DFT results

Calculations on trigonal lanthanum oxyselenide (0001) grown on B1 magnesium oxide (100) with r2SCAN+rVV10 yield a work of separation of 0.651 J/m², a shortest distance across of 2.17 Å and an interface dipole of -0.0463 eV.
With r2SCAN+rVV10, we obtain for orthorhombic tungsten diphosphide (010) grown on monoclinic Ta2Se3(10-1) a work of separation of 0.559 J/m², a shortest distance across of 2.79 Å and a contact potential of 0.314 eV.
Calculations on P63/mcm Y5Si3(10-10) on Fm-3m Cu(111), fit 3 with r2SCAN+rVV10 yield a work of separation of 2.92 J/m², a shortest distance across of 2.28 Å and a contact potential of -0.619 eV.
Calculations on β-TeO3(0001) grown on hexagonal molybdenum diselenide (0001) with r2SCAN+rVV10 yield a work of separation of 0.770 J/m², a shortest distance across of 1.67 Å and an interface dipole of 3.04 eV.
Calculations on F-43m CdTe(111)B on P212121 BaSiO3(001) with r2SCAN+rVV10 yield a work of separation of 0.568 J/m², a shortest distance across of 2.13 Å and an interface dipole of 1.37 eV.
Calculations on P21 HfZrO4(001) [ferroelectric hafnia (100)] on I41/a BaWO4(101) with r2SCAN+rVV10 yield a work of separation of 0.502 J/m², a shortest distance across of 2.13 Å and an interface dipole of 1.66 eV.
With r2SCAN+rVV10, we obtain for I4/mmm WSi2(001) on Cc BiScO3(010) (remark: this method failed a lab check: work of separation) a work of separation of 2.36 J/m².
Calculations on trigonal Hf2N2S(0001) grown on orthorhombic ruthenium diarsenide (010) with r2SCAN+rVV10 yield a work of separation of 0.535 J/m², a shortest distance across of 1.93 Å and an interface dipole of -0.565 eV.